First-principles data

HfO2 in P-3m1, No. 164 was studied in an optimally tuned hybrid with spin-orbit coupling, where its calculated VBM–CBM gap equals 7.3 eV. Experimentally, HfO2 (monoclinic, P21/c) has a band gap of 6.0 eV (approximate).